{"compound": "InGaNSb", "space_group": "R3m", "system": "(11-20) surface, 3.9 Å film", "method": "PW91", "ionization potential [eV]": 4.95}
{"compound": "triclinic Cd1 Mg1 O3 Zn1", "space_group": "P1", "method": "HSEsol", "theoretical widest gap near the Fermi level [eV]": 2.239, "theoretical gap between filled and empty levels [eV]": 2.239}
{"compound": "MgZnTe2", "space_group": "R3m", "method": "PET-OMat-S (machine-learned potential)", "volume [Å³ per atom]": 32.0}
{"compound": "orthorhombic Al1 N3 Sc2(001) slab", "space_group": "Immm", "system": "t_film = 18.5 Å", "method": "DFT-PBE", "surface energy [J/m²]": 2.55}